{"formula": "C₁₆H₂₀N₆O₈Zn", "sg": "P1̄, triclinic", "xc": "r2SCAN+rVV10", "theoretical band gap [eV]": 2.27}
{"formula": "LiYUSe₄", "sg": "Imma, orthorhombic", "xc": "r2SCAN+rVV10", "total magnetic moment per atom [μB per atom]": 0.00}